Simulation summary

With PBEsol, we obtain for Pb4SnSe3Te2 (R3m) a calculated direct band gap of 0.167 eV.
With LDA, we obtain for GaAlS2Se (Cm) (+2.4% uniaxial strain along [010]) a calculated direct band gap of 1.787 eV.